Computed values

Formula; System; Functional; Remark; O 1s XPS BE shift variability between sites (1 SD, n = 24) [eV]
amorphous oxide with a metal composition of In:Ga:Zn = 1:1:4; O atom (of those within 4 Å) whose 1s level changes most at interstitial H (charge -1); HSE06 ΔSCF on r²SCAN geometries; "not checked against measurements; a learned potential made the glass; some sites include a lasting rearrangement of the glass; most sites probably have a lower form"; 0.51